Calculated properties

At the HSE06 on r²SCAN geometries level, an O atom (of a hydroxyl; neighbours Zn at 2.05 Å (which has 5 O), Zn at 2.05 Å (4 O); H at 0.974 Å; 0.97 Å from the defect) at interstitial H (charge -1; as a hydroxyl; nearest metals Zn at 2.5 Å, Zn at 2.7 Å, In at 2.8 Å, In at 2.8 Å and In at 3.0 Å) in a-InZnO (In:Zn = 1:1) (remark: such values missed their lab check; a learned potential made the glass; it may ionize in a larger cell; metals trap two of the electrons, and in HSE06 such forms are almost never as stable as charge +1) shows a ¹⁷O NMR quadrupolar coupling parameter C_Q of -6.43 MHz and an electric-field-gradient (EFG) asymmetry η of 0.28.
According to LAK on r²SCAN geometries, an O atom (bonded to 2 In and 2 Zn; 3.74 Å from the defect) at an O vacancy holding one H (charge +1; as H on metal; the missing O was bonded to 3 In; nearest metals In at 1.9 Å, In at 2.1 Å, In at 2.3 Å, In at 3.1 Å and Ga at 3.3 Å) in amorphous phase of In-Ga-Zn-O with 2:1:1 cation stoichiometry (remark: such values missed their lab check; a learned potential made the glass) has a ¹⁷O NMR quadrupolar coupling parameter C_Q of 1.26 MHz.
At the r2SCAN meta-GGA level, an O atom (bonded to 1 In, 1 Ga and 3 Zn; 2.93 Å from the defect) at interstitial H (charge -1; as H on metal; nearest metals Zn at 1.6 Å, Zn at 1.8 Å, Zn at 2.9 Å, In at 3.3 Å and Ga at 3.5 Å) in amorphous phase of In-Ga-Zn-O with 1:2:1 cation stoichiometry (remark: such values missed their lab check; a learned potential made the glass; usually not the lowest form at this charge; includes a lasting rearrangement of the glass) shows a ¹⁷O NMR quadrupolar coupling parameter C_Q of 1.24 MHz and an electric-field-gradient (EFG) asymmetry η of 0.83.
At the HSE06 on r²SCAN geometries level, an O atom (bonded to 2 In and 1 Zn at 2.02 to 2.34 Å) in a-InZnO (In:Zn = 2:1) (undefected host, quenched structure no. 6) (remark: such values missed their lab check; a learned potential made the glass) shows a ¹⁷O NMR quadrupolar coupling parameter C_Q of -5.52 MHz.
At the r2SCAN meta-GGA level, an O atom (bonded to 2 Ga and 1 Zn at 1.83 to 1.99 Å) (the lower in coupling of 2 such) in amorphous In-Ga-Zn oxide (In:Ga:Zn = 1:4:1) (defect-free, quenched sample 7) (remark: such values missed their lab check; a learned potential made the glass) shows a ¹⁷O NMR quadrupolar coupling parameter C_Q of 5.22 MHz and an electric-field-gradient (EFG) asymmetry η of 0.59.
According to HSE06 on r²SCAN geometries, an O atom (bonded to 1 Ga and 2 Zn; 2.39 Å from the defect) at an O vacancy holding one H (charge -1; as H on metal; the missing O was bonded to 2 Ga and 2 Zn; nearest metals Ga at 1.6 Å, Ga at 2.1 Å, Zn at 2.4 Å, Zn at 3.3 Å and Zn at 3.4 Å) in a-GaZnO (Ga:Zn = 2:1) (remark: such values missed their lab check; a learned potential made the glass; metals trap two of the electrons; includes a lasting rearrangement of the glass) has a ¹⁷O NMR quadrupolar coupling parameter C_Q of 6.31 MHz.
According to r2SCAN meta-GGA, an O atom (bonded to 3 In and 1 Zn; 2.67 Å from the defect) at an O vacancy (charge +2; the missing O was bonded to 4 In; nearest metals In at 2.2 Å, In at 2.5 Å, In at 2.5 Å, In at 2.6 Å and In at 3.1 Å) in amorphous phase of In-Ga-Zn-O with 4:1:1 cation stoichiometry (remark: such values missed their lab check; a learned potential made the glass) has a ¹⁷O NMR quadrupolar coupling parameter C_Q of -2.16 MHz and an electric-field-gradient (EFG) asymmetry η of 0.49.
At the HSE06 on r²SCAN geometries level, an O atom (bonded to 2 In and 2 Zn; 3.11 Å from the defect) at interstitial H (charge -1; as H on metal; nearest metals In at 1.9 Å, In at 2.1 Å, Ga at 2.3 Å, Ga at 2.6 Å and In at 2.8 Å) in amorphous phase of In-Ga-Zn-O with 10:1:1 cation stoichiometry (remark: such values missed their lab check; a learned potential made the glass; usually not the lowest form at this charge; the sign means little, as η is near 1) shows a ¹⁷O NMR quadrupolar coupling parameter C_Q of 3.14 MHz.
At the r2SCAN meta-GGA level, an O atom (bonded to 4 Zn; 3.78 Å from the defect) at an O vacancy holding one H (charge +1; as H on metal; the missing O was bonded to 2 In and 2 Zn; nearest metals Zn at 1.9 Å, In at 2.2 Å, In at 2.4 Å, Zn at 2.7 Å and Zn at 3.6 Å) in a-InZnO (In:Zn = 1:5) (remark: such values missed their lab check; a learned potential made the glass) shows a ¹⁷O NMR quadrupolar coupling parameter C_Q of 2.71 MHz and an electric-field-gradient (EFG) asymmetry η of 0.18.
According to LAK on r²SCAN geometries, an O atom (bonded to 3 In and 1 Zn; 3.09 Å from the defect) at an O vacancy (charge +2; the missing O was bonded to 3 In; nearest metals In at 1.9 Å, In at 2.0 Å, In at 2.2 Å, In at 3.7 Å and In at 3.9 Å) in a-InZnO (In:Zn = 5:1) (remark: such values missed their lab check; a learned potential made the glass) has a ¹⁷O NMR quadrupolar coupling parameter C_Q of -1.47 MHz.
At the r2SCAN meta-GGA level, an O atom (bonded to 3 Ga at 1.87 to 1.92 Å) (the higher in coupling of 2 such) in a-GaZnO (Ga:Zn = 5:1) (undefected host, quenched structure no. 5) (remark: such values missed their lab check; a learned potential made the glass) shows a ¹⁷O NMR quadrupolar coupling parameter C_Q of 5.26 MHz and an electric-field-gradient (EFG) asymmetry η of 0.49.
At the LAK on r²SCAN geometries level, an O atom (bonded to 1 In and 3 Zn; 3.18 Å from the defect) at an O vacancy (charge +2; the missing O was bonded to 1 In and 3 Zn; nearest metals Zn at 2.5 Å, In at 2.8 Å, Zn at 2.9 Å, Zn at 3.0 Å and Zn at 3.1 Å) in a-InZnO (In:Zn = 1:2) (remark: such values missed their lab check; a learned potential made the glass) shows a ¹⁷O NMR quadrupolar coupling parameter C_Q of 2.88 MHz.